Simulation summary

compound, symmetry, system, theory, result
rhombohedral Zr3Ni6Al2, No. 166, -, r2SCAN, net magnetic moment μ 0.00 Bohr magnetons per atom
Zn4Ta2O9, P-3c1, "(0001) surface, against: CdTe", r2SCAN+rVV10, semilocal IP 6.24 eV; depth of the conduction band minimum below the vacuum level in semilocal DFT 2.74 eV
orthorhombic nickel dioxide (NiO2), No. 62, -, r2SCAN+rVV10, incompressibility 134 GPa
tetragonal Ba4Sb6O19, No. 141, -, r2SCAN, shear elastic modulus 80 GPa; elastic modulus 199 GPa